DFT results

DFT-PBE gives HfSiC2 (space group P63mc) a conduction-band effective mass of 0.52 m_e.
DFT-PBE gives MgZn2In2O6 (space group R3m) a conduction-band effective mass of 0.18 m_e.